Computed values

V3O5F (Amm2); r²SCAN+U shifted to the HSE06 gap; long-wavelength index of refraction 2.65; high-frequency dielectric constant ε$_{∞}$ 7.00; refractive index at 589 nm 3.52; birefringence in the long-wavelength limit 0.524; birefringence at 589 nm 1.292; optical absorption edge at 1 μm⁻¹ (direct transitions only) 1.77 eV
Rb3Ac2ScS6 (C2/m); r²SCAN+rVV10 shifted to the HSE06 gap; long-wavelength index of refraction 2.12; high-frequency dielectric constant ε$_{∞}$ 4.50; refractive index at 589 nm 2.22; birefringence in the long-wavelength limit 0.094; birefringence at 589 nm 0.120; Abbe number V$_{d}$ 15
AgCdInF$_{6}$ (P4$_{2}$nm); r²SCAN shifted to the HSE06 gap; long-wavelength index of refraction 1.54; high-frequency dielectric constant ε$_{∞}$ 2.36; refractive index at 589 nm 1.55; birefringence in the long-wavelength limit 0.018; birefringence at 589 nm 0.018; Abbe number V$_{d}$ 44
Hg$_{3}$CdF$_{8}$ (Pm-3m); r²SCAN shifted to the HSE06 gap; long-wavelength index of refraction 1.72; high-frequency dielectric constant ε$_{∞}$ 2.98; refractive index at 589 nm 1.75; Abbe number V$_{d}$ 33; optical absorption edge at 1 μm⁻¹ (direct transitions only) 4.00 eV; theoretical excess of the optical onset over the energy gap 0.70 eV
CuFe$_{2}$(P$_{2}$O$_{7}$)$_{2}$ (P2$_{1}$/c); r²SCAN+U shifted to the HSE06 gap; long-wavelength index of refraction 1.70; high-frequency dielectric constant ε$_{∞}$ 2.89; refractive index at 589 nm 1.73; birefringence in the long-wavelength limit 0.026; birefringence at 589 nm 0.032; Abbe number V$_{d}$ 26
BaMnB2O5 (P21/c); r²SCAN+U shifted to the HSE06 gap; long-wavelength index of refraction 1.71; high-frequency dielectric constant ε$_{∞}$ 2.93; refractive index at 589 nm 1.73; birefringence in the long-wavelength limit 0.040; birefringence at 589 nm 0.041; Abbe number V$_{d}$ 54
Ba$_{3}$YPtRuO$_{9}$ (C2/m); r²SCAN shifted to the HSE06 gap; long-wavelength index of refraction 2.31; high-frequency dielectric constant ε$_{∞}$ 5.33; refractive index at 589 nm 2.66; birefringence in the long-wavelength limit 0.236; birefringence at 589 nm 0.783; optical absorption edge at 1 μm⁻¹ (direct transitions only) 1.77 eV
K2HgSiTe4 (I-42m); r²SCAN+rVV10 shifted to the HSE06 gap; long-wavelength index of refraction 2.71; high-frequency dielectric constant ε$_{∞}$ 7.33; refractive index at 589 nm 3.30; birefringence in the long-wavelength limit 0.371; birefringence at 589 nm 0.463; optical absorption edge at 1 μm⁻¹ (direct transitions only) 1.71 eV
CaSe2O6 (P21/c); r²SCAN shifted to the HSE06 gap; long-wavelength index of refraction 1.71; high-frequency dielectric constant ε$_{∞}$ 2.92; refractive index at 589 nm 1.74; birefringence in the long-wavelength limit 0.089; birefringence at 589 nm 0.099; Abbe number V$_{d}$ 36
Fe3Cr2V(PO4)6 (P1); r²SCAN+U shifted to the HSE06 gap; long-wavelength index of refraction 1.83; high-frequency dielectric constant ε$_{∞}$ 3.36; refractive index at 589 nm 1.89; birefringence in the long-wavelength limit 0.050; birefringence at 589 nm 0.063; optical absorption edge at 1 μm⁻¹ (direct transitions only) 2.49 eV
BiGa$_{2}$Al(BO$_{3}$)$_{4}$ (C2); r²SCAN shifted to the HSE06 gap + SOC; long-wavelength index of refraction 1.90; high-frequency dielectric constant ε$_{∞}$ 3.60; refractive index at 589 nm 1.94; birefringence in the long-wavelength limit 0.083; birefringence at 589 nm 0.089; Abbe number V$_{d}$ 34
Y$_{3}$Ga$_{3}$Al$_{2}$O$_{12}$ (Ia-3d); r²SCAN shifted to the HSE06 gap; long-wavelength index of refraction 1.85; high-frequency dielectric constant ε$_{∞}$ 3.42; refractive index at 589 nm 1.87; Abbe number V$_{d}$ 54; optical absorption edge at 1 μm⁻¹ (direct transitions only) 5.76 eV; theoretical excess of the optical onset over the energy gap 0.01 eV
SnBr$_{4}$·5H$_{2}$O (C2/c); r²SCAN+rVV10 shifted to the HSE06 gap; long-wavelength index of refraction 1.77; high-frequency dielectric constant ε$_{∞}$ 3.12; refractive index at 589 nm 1.81; birefringence in the long-wavelength limit 0.071; birefringence at 589 nm 0.082; Abbe number V$_{d}$ 24
PbC$_{4}$N$_{6}$ (Pnma); r²SCAN shifted to the HSE06 gap + SOC; long-wavelength index of refraction 1.97; high-frequency dielectric constant ε$_{∞}$ 3.90; refractive index at 589 nm 2.04; birefringence in the long-wavelength limit 0.606; birefringence at 589 nm 0.670; Abbe number V$_{d}$ 19
GaCrF$_{4}$ (C2/c); r²SCAN+U shifted to the HSE06 gap; long-wavelength index of refraction 1.82; high-frequency dielectric constant ε$_{∞}$ 3.31; refractive index at 589 nm 1.89; birefringence in the long-wavelength limit 0.007; birefringence at 589 nm 0.025; optical absorption edge at 1 μm⁻¹ (direct transitions only) 3.10 eV
PbNiSi$_{2}$O$_{6}$ (C2/c); r²SCAN+U shifted to the HSE06 gap; long-wavelength index of refraction 1.88; high-frequency dielectric constant ε$_{∞}$ 3.55; refractive index at 589 nm 1.92; birefringence in the long-wavelength limit 0.058; birefringence at 589 nm 0.063; Abbe number V$_{d}$ 42
Rb$_{2}$Se$_{2}$ (P-62m); r²SCAN+rVV10 shifted to the HSE06 gap; long-wavelength index of refraction 1.88; high-frequency dielectric constant ε$_{∞}$ 3.53; refractive index at 589 nm 1.96; birefringence in the long-wavelength limit 0.323; birefringence at 589 nm 0.376; optical absorption edge at 1 μm⁻¹ (direct transitions only) 3.92 eV
RaMnO$_{2}$Br (Cmcm); r²SCAN+U shifted to the HSE06 gap; long-wavelength index of refraction 1.83; high-frequency dielectric constant ε$_{∞}$ 3.34; refractive index at 589 nm 1.86; birefringence in the long-wavelength limit 0.158; birefringence at 589 nm 0.176; Abbe number V$_{d}$ 33
Sr$_{2}$P$_{2}$TeO$_{9}$ (P-1); r²SCAN shifted to the HSE06 gap; long-wavelength index of refraction 1.76; high-frequency dielectric constant ε$_{∞}$ 3.09; refractive index at 589 nm 1.78; birefringence in the long-wavelength limit 0.081; birefringence at 589 nm 0.091; Abbe number V$_{d}$ 46
Rb2ZrSiO5 (Pnma); r²SCAN shifted to the HSE06 gap; long-wavelength index of refraction 1.81; high-frequency dielectric constant ε$_{∞}$ 3.26; refractive index at 589 nm 1.83; birefringence in the long-wavelength limit 0.018; birefringence at 589 nm 0.020; Abbe number V$_{d}$ 42
CsNa$_{2}$TeCl (Cmcm); r²SCAN+rVV10 shifted to the HSE06 gap; long-wavelength index of refraction 1.90; high-frequency dielectric constant ε$_{∞}$ 3.59; refractive index at 589 nm 1.99; birefringence in the long-wavelength limit 0.061; birefringence at 589 nm 0.090; Abbe number V$_{d}$ 13
CsRbCa$_{2}$Bi$_{2}$ (P4mm); r²SCAN+rVV10 shifted to the HSE06 gap; long-wavelength index of refraction 2.61; high-frequency dielectric constant ε$_{∞}$ 6.80; refractive index at 589 nm 3.28; birefringence in the long-wavelength limit 0.018; birefringence at 589 nm 0.156; optical absorption edge at 1 μm⁻¹ (direct transitions only) 1.75 eV
BeIn$_{2}$S$_{4}$ (I-42m); r²SCAN shifted to the HSE06 gap; long-wavelength index of refraction 2.33; high-frequency dielectric constant ε$_{∞}$ 5.42; refractive index at 589 nm 2.46; birefringence in the long-wavelength limit 0.027; birefringence at 589 nm 0.036; Abbe number V$_{d}$ 12
C$_{20}$H$_{16}$N$_{6}$O$_{8}$S$_{2}$ (P-1); r²SCAN+rVV10 shifted to the HSE06 gap; long-wavelength index of refraction 1.90; high-frequency dielectric constant ε$_{∞}$ 3.61; refractive index at 589 nm 2.03; birefringence in the long-wavelength limit 0.556; birefringence at 589 nm 0.747; optical absorption edge at 1 μm⁻¹ (direct transitions only) 2.25 eV
MgMn$_{5}$Cr(PO$_{4}$)$_{6}$ (P1); r²SCAN+U shifted to the HSE06 gap; long-wavelength index of refraction 1.78; high-frequency dielectric constant ε$_{∞}$ 3.16; refractive index at 589 nm 1.83; birefringence in the long-wavelength limit 0.118; birefringence at 589 nm 0.154; Abbe number V$_{d}$ 16
Cs$_{2}$HgZn$_{2}$H$_{6}$ (P-1); r²SCAN shifted to the HSE06 gap; long-wavelength index of refraction 1.83; high-frequency dielectric constant ε$_{∞}$ 3.36; refractive index at 589 nm 1.90; birefringence in the long-wavelength limit 0.067; birefringence at 589 nm 0.077; Abbe number V$_{d}$ 16
Ca$_{4}$SbPO (I4mm); r²SCAN shifted to the HSE06 gap; long-wavelength index of refraction 2.63; high-frequency dielectric constant ε$_{∞}$ 6.90; refractive index at 589 nm 3.11; birefringence in the long-wavelength limit 0.049; birefringence at 589 nm 0.327; optical absorption edge at 1 μm⁻¹ (direct transitions only) 2.05 eV
AgMg$_{2}$F$_{5}$ (Cmcm); r²SCAN shifted to the HSE06 gap; long-wavelength index of refraction 1.47; high-frequency dielectric constant ε$_{∞}$ 2.17; refractive index at 589 nm 1.48; birefringence in the long-wavelength limit 0.011; birefringence at 589 nm 0.011; Abbe number V$_{d}$ 76
calcium zirconium oxide (CaZrO$_{3}$) (Pbam); r²SCAN shifted to the HSE06 gap; long-wavelength index of refraction 1.98; high-frequency dielectric constant ε$_{∞}$ 3.94; refractive index at 589 nm 2.02; birefringence in the long-wavelength limit 0.017; birefringence at 589 nm 0.017; Abbe number V$_{d}$ 38 [measured: CaZrO3 (orthorhombic perovskite, Pnma): refractive index = 2.06 (at 589 nm, greatest principal value)]
BaSr$_{3}$Bi$_{2}$O (I4mm); r²SCAN shifted to the HSE06 gap + SOC; long-wavelength index of refraction 2.96; high-frequency dielectric constant ε$_{∞}$ 8.75; refractive index at 589 nm 3.40; birefringence in the long-wavelength limit 0.156; birefringence at 589 nm 0.395; optical absorption edge at 1 μm⁻¹ (direct transitions only) 0.81 eV
KSbB$_{2}$O$_{6}$ (Cc); r²SCAN shifted to the HSE06 gap; long-wavelength index of refraction 1.67; high-frequency dielectric constant ε$_{∞}$ 2.77; refractive index at 589 nm 1.68; birefringence in the long-wavelength limit 0.082; birefringence at 589 nm 0.085; Abbe number V$_{d}$ 56
silicon disulfide (SiS$_{2}$) (C2); r²SCAN+rVV10 shifted to the HSE06 gap; long-wavelength index of refraction 2.13; high-frequency dielectric constant ε$_{∞}$ 4.54; refractive index at 589 nm 2.21; birefringence in the long-wavelength limit 0.087; birefringence at 589 nm 0.102; Abbe number V$_{d}$ 21